Calculated properties

[Mo(OH)5(H2O)]⁻ in aqueous solution (distorted octahedral, triplet) was studied in B3LYP-D4/C-PCM with no outer waters, where its shortest bond length from Mo to hydroxide equals 1.937 Å, its longest bond length from Mo to hydroxide equals 2.077 Å and its bond length from Mo to water equals 2.343 Å.